Computed values

Within r²SCAN ΔSCF on r²SCAN+rVV10 geometries, a surface Al atom (bonded to 3 O, and to N of the adsorbate; 0.3 Å above the adsorbate-free surface's top heavy atom) beside intact adsorbed SiH2(NEt2)2 on clean (0001)-oriented α-Al2O3 surface (at a coverage of 0.73/nm²) (remark: its lab check passed, but had no case like this; partly dissociated, with a bond stretched by over 18%) is found to have an EB(Al 2p3/2) − EB(substrate Al 2p3/2) of -0.88 eV, an Al 2p3/2 BE shift from the substrate line (initial-state part only) of -1.08 eV and a core-hole screening contribution to the Al 2p3/2 BE shift relative to the substrate signal of 0.20 eV.
the complex of MoClF4 with AlCl2F formed when MoF5 and AlCl3 exchange ligands in the gas phase (spin-1/2 state) was studied in ωB97X-V, where its length of the Mo–F bond that is cleaved in the reaction equals 2.14 Å, its Mayer bond order of the reaction's scissile Mo–F bond equals 0.33, its length of the Al–Cl bond that is cleaved in the reaction equals 4.82 Å, its Mayer bond order of the reaction's scissile Al–Cl bond equals 0.00, its d(Mo–Cl) for the bond formed by the reaction equals 2.21 Å and its bond order (Mayer) of the Mo–Cl bond formed on going from reactants to products equals 1.24.
An In atom (with a share of the trapped electrons; neighbours O at 2.06, 2.21, 2.41 and 2.42 Å; nearest metal In at 2.85 Å; 2.13 Å from the defect) at an O vacancy holding one H (charge -1; as H on metal; the missing O was bonded to 2 In, 1 Ga and 1 Zn; nearest metals In at 1.3 Å, In at 2.1 Å, Ga at 2.3 Å, Zn at 2.7 Å and Ga at 3.4 Å) in a-InGaZnO4 (cooling rate 3 K/ps) was studied in r²SCAN ΔSCF (remark: not checked against measurements; a learned potential made the glass; metals trap two of the electrons, and in HSE06 such forms are almost never as stable as charge +1; without the cell's charged background, about 0.2 eV higher per unit of positive charge), where its ΔEB(In 3d) with respect to the pristine-film In average equals -0.30 eV.
Within optB88-vdW//PBE0-D3(BJ), the gas-phase reaction SiBr2(CH3)2 → SiBr2CH3 + CH3 (remark: not checked against measurements) is found to have a 298 K enthalpy of reaction of 355.1 kJ/mol.